First-principles data

PBEsol run on single Mo adatom on W(110) with 0.25 ML Si substituted into the top layer (remark: not checked against measurements; the added element's arrangement is assumed) finished: lowest-barrier direction's hop activation energy = 1.192 eV, exchange diffusion barrier with a surface atom = 0.626 eV
r2SCAN+rVV10//rev-vdW-DF2 run on H-transfer step from adsorbed HCOOH to the Ir(111) surface, HCOOH* → COOH* + H* (remark: not checked against measurements) finished: reaction energy relative to isolated adsorbed species, without coadsorbate interactions = -0.87 eV
optB88-vdW//rev-vdW-DF2 run on reaction H2* → 2 H* on Al/Ni-terminated NiAl(110) precovered with 8.5 Cl per nm², 0.94 nm² surface supercell (remark: not checked against measurements) finished: reaction energy relative to isolated adsorbed species, without coadsorbate interactions = 0.59 eV
PBEsol (partly with r2SCAN force constants) + T-matrix and Boltzmann transport run on bixbyite indium sesquioxide, point defect Cu(In), S6 In site, q = 0, 2 unpaired spins, 1×10²⁰ defects/cm³ (remark: the same calculation in r2SCAN missed its lab check; leaves out scattering by the defect's spin or reorientation) finished: average rate of phonon scattering by defects at 0.5 THz = 0.013 ns⁻¹, average rate of phonon scattering by defects at 1 THz = 0.17 ns⁻¹, average rate of phonon scattering by defects at 1.5 THz = 0.77 ns⁻¹, average rate of phonon scattering by defects at 2 THz = 2.4 ns⁻¹, average rate of phonon scattering by defects at 3 THz = 25 ns⁻¹, average rate of phonon scattering by defects at 4 THz = 39 ns⁻¹
PBEsol run on IrAl (Pm-3m), point defect O(i) (remark: not checked against measurements) finished: formation energy above that of the most favorable O site, at the Ir-rich extreme where the formation energy of a native defect falls to zero = 2.36 eV, formation energy above that of the most favorable O site, at the Al-rich extreme where the formation energy of a native defect falls to zero = 2.53 eV, relative formation energy of O (most stable site = 0) at chemical potentials midway between the two limits = 2.44 eV
rev-vdW-DF2//r2SCAN+rVV10 run on α-cristobalite SiO2(101) with 4.9 Q3 silanols (single Si-OH) per nm², reaction O-SiH2(NEt2)* → O-SiH2(NHEt)* + CH2=CH2 (alkene elimination; following O-H* + SiH2(NEt2)2 → O-SiH2(NEt2)* + HNEt2; the grafted Si is bonded to one O of the surface), surface cell area 1.63 nm² (remark: not checked against measurements) finished: energy of reaction to the separated products = 0.83 eV, ΔE_rxn (adsorbed products, before desorption) = 0.90 eV, E_des of the gaseous product = -0.07 eV
PBEsol + dilute-defect thermodynamics run on Cu3Al (Pmmn), point defect Cu(i), Cu-Cu dumbbell on the Cu site, approximately along ⟨10-1⟩, a < b (remark: not checked against measurements) finished: Arrhenius formation energy at 300 °C at exact stoichiometry = 3.36 eV, Arrhenius formation energy at 300 °C in Al-rich material (0.2 at.% excess Al) = 3.45 eV, Arrhenius formation energy at 300 °C in Cu-rich material (0.2 at.% excess Cu) = 3.26 eV
PBE0-D3(BJ) run on gas-phase reaction Hf(OMe)3(SMe) → Hf(OMe)3 + SMe (remark: not checked against measurements) finished: bond dissociation enthalpy at 298 K = 359.2 kJ/mol, molar reaction entropy Δ_rS_m at 298 K and 1 bar = 187 J/(mol K)
LAK on r2SCAN geometries run on amorphous Ga-Zn-O with Ga:Zn = 1:1, O atom (bonded to 2 Ga and 1 Zn; 2.69 Å from the defect) at interstitial H (charge -1; as H on metal; nearest metals Ga at 1.6 Å, Ga at 2.2 Å, Ga at 3.0 Å, Zn at 3.1 Å and Zn at 3.3 Å) (remark: such values missed their lab check; a learned potential made the glass; usually not the lowest form at this charge) finished: ¹⁷O C_Q = 4.68 MHz
r2SCAN+rVV10 run on β-Si3N4(0001) with 6.0 OH and 6.0 NH per nm², carrying the product of O-H* + MoO2(acac)2 → O-MoO2(acac)* + Hacac, reaction MoO2(acac)* + H2 → MoHO(OH)(acac)*, 1.50 nm² surface unit cell (remark: the slab has a lower form) finished: interatomic distance across the newly formed H–O bond in the relaxed product = 0.99 Å, interatomic distance across the newly formed Mo–H bond in the relaxed product = 1.71 Å
r2SCAN+rVV10 with HSE06 band edges run on molybdenite (molybdenum(IV) sulfide) (P63/mmc), point defect K(i), at the chemical-potential limit giving the lowest formation energy, Δμ(K) = -1.59 eV (elemental reference) (remark: a lower state may be missing; not converged with the cell's size; not checked against measurements) finished: defect formation energy of the +1 charge state for EF at the valence band edge = 1.70 eV, midgap formation energy = 2.44 eV
PBEsol on HSE06 geometries run on HfO2/SiO2 bilayer on (001) silicon, Si dangling bond (backed by two Si and one O) with added Cl (charge 0; 0.2 Å into the Si from the Si/SiO2 interface at the channel's upper face; nearest its centre are Cl at 1.0 Å, Si at 1.0 Å and O at 2.3 Å) in a stack (remark: atoms' shifts narrowly missed their lab check; one small model of the interface) finished: initial-state Si 2p XPS shift produced by the defect at a single atomic site 1.0 Å from its center = 0.73 eV, initial-state O 1s XPS shift produced by the defect at a single atomic site 2.3 Å from its center = 0.20 eV, initial-state Si 2p XPS shift produced by the defect at a single atomic site 2.6 Å from its center = 0.01 eV, initial-state Si 2p XPS shift produced by the defect at a single atomic site 2.8 Å from its center = 0.02 eV, initial-state O 1s XPS shift produced by the defect at a single atomic site 3.0 Å from its center = -0.06 eV, initial-state O 1s XPS shift produced by the defect at a single atomic site 3.1 Å from its center = -0.08 eV
r2SCAN-D4//ωB97X-D3(BJ) run on dissociative electron capture by gaseous ClO2F to give ClOF⁻ and atomic oxygen (remark: not checked against measurements) finished: thermochemical threshold Eth(0 K) = 0.30 eV
optB88-vdW//rev-vdW-DF2 run on CHCCHC on Ru(10-15) (remark: the same calculation in rev-vdW-DF2 missed its lab check) finished: formation energy ΔEf with respect to gaseous CH4 and H2 = 3.79 eV
ωB97M-V/SMD//B3LYP-D4 with no outer waters run on [VO(C6H7O7)(OH)(H2O)]⁺ dissolved in water, distorted octahedral, singlet, ligand bound by 1 alcohol O and 2 carboxyl O, protonated at carboxyl O ×3; ligand, in any protonation state: citrate finished: Wiberg bond order from V to the ligand's alcohol O = 0.88, Wiberg bond order, V–carboxyl O (minimum) = 0.13, maximum bond order (Wiberg) between V and a coordinated carboxyl O = 0.30, Wiberg bond index for V–O(oxido) = 2.13, WBI(V–OH) = 1.01, V–O(water) Wiberg bond order = 0.34
r2SCAN+rVV10 run on fluorinated α-Al2O3(0001), with 15.3 bridging F per nm², after replacing 4.4 O per nm² by 2 F each, reaction O(surface) + F2(g) → 2 F(surface) + 1/2 O2(g), surface unit cell of 1.37 nm² (remark: not checked against measurements; a rebuilt layer, which a real surface needn't reach) finished: cumulative average reaction energy up to this coverage, starting from zero = -3.91 eV